DFT results

Formula & Space group & Case & Functional & Remark & Defect formation energy relative to the lowest-energy O site at the Zr-rich limit where a native defect becomes spontaneous [eV] & Defect formation energy relative to the lowest-energy O site at the Al-rich limit where a native defect becomes spontaneous [eV] & E$_f$ − E$_f$,min for O sites at mid-range chemical potentials [eV] \\
\hline
Zr$_4$Al$_3$ & P6/mmm, No. 191 & pair made of O at an interstitial site and a Zr vacancy, Zr vacancy on the 2d site & RPBE & not checked against measurements; a lower pair with a displaced host atom isn't counted; only metastable, as the same atoms are lower as a pair & 3.51 & 2.32 & 2.92 \\